{"formula": "amorphous indium-gallium oxide (3:1 In:Ga)", "case": "H atom (neighbours Ga at 1.56 Å (which has 3 O), In at 2.36 Å (5 O), In at 2.39 Å (5 O); nearest O at 2.52 and 2.57 Å) at an O vacancy holding two H (charge +2; as one H on metal and a hydroxyl; the missing O was bonded to 2 In and 2 Ga; nearest metals Ga at 1.8 Å, In at 2.4 Å, Ga at 2.4 Å, In at 2.4 Å and Ga at 3.4 Å)", "xc": "HSE06 on r2SCAN geometries", "remark": "such values missed their lab check, which had only other elements; a learned potential made the glass", "²H C_Q [MHz]": 0.079, "electric-field-gradient (EFG) asymmetry η": 0.20}
{"formula": "amorphous 5:1:6 indium-gallium-zinc oxide", "case": "H atom (neighbours In at 1.86 Å (which has 4 O), In at 2.06 Å (5 O); nearest O at 2.50 and 2.59 Å) at an O vacancy with one H 2.0 Å away (charge -1; as H on metal; the missing O was bonded to 1 In, 1 Ga and 1 Zn; the metals nearest to the vacant site are Zn at 1.6 Å, Ga at 1.7 Å, In at 2.3 Å, Zn at 3.4 Å and In at 3.4 Å)", "xc": "r2SCAN", "remark": "such values missed their lab check, which had only other elements; a learned potential made the glass; it may ionize in a larger cell; metals trap two of the electrons, and in HSE06 such forms are almost never as stable as charge +1", "²H C_Q [MHz]": 0.057, "electric-field-gradient (EFG) asymmetry η": 0.14}
{"formula": "amorphous gallium-zinc oxide (1:2 Ga:Zn)", "case": "H atom (neighbours Ga at 1.56 Å (which has 3 O); nearest O at 2.58 and 2.69 Å) at interstitial H (charge -1; as H on metal; nearest metals Ga at 1.6 Å, Ga at 2.4 Å, Zn at 3.0 Å, Zn at 3.2 Å and Zn at 3.3 Å)", "xc": "LAK on r2SCAN geometries", "remark": "such values missed their lab check, which had only other elements; a learned potential made the glass; usually not the lowest form at this charge; includes a lasting rearrangement of the glass", "²H C_Q [MHz]": 0.080, "electric-field-gradient (EFG) asymmetry η": 0.07}